amorphous InGaZnO₄ with a low mass density of 5.24 g cm⁻³, In atom (bonded to 5 O; 3.95 Å from the defect) at an O vacancy (charge 0; the missing O was bonded to 2 Ga and 1 Zn; nearest metals Zn at 1.5 Å, Ga at 1.5 Å, Ga at 2.6 Å, In at 3.3 Å and In at 3.8 Å)
functional: HSE06 on r²SCAN geometries
remark: such values missed their lab check, which had only other elements; a learned potential made the glass; includes a lasting rearrangement of the glass
¹¹⁵In quadrupolar coupling constant C_Q: -289 MHz